Simulation summary

PBEsol ΔSCF on r2SCAN+rVV10 geometries predicts that a surface Zr atom (bonded to 6 O, and to F of the adsorbate; 1.6 Å below the adsorbate-free surface's top heavy atom) beside intact adsorbed octafluorocyclobutane on hydroxylated monoclinic ZrO2(-111), with 4.5 bridging OH per nm² (coverage 0.75 per nm²) (remark: its lab check passed, but had no case like this; its calibration, in a metal, may not carry over; less sure for a transition metal in a compound) has a Zr 3d5/2 BE (vs. E_vac of the adsorbate-free surface, one-point calibration to experiment) of 185.59 eV.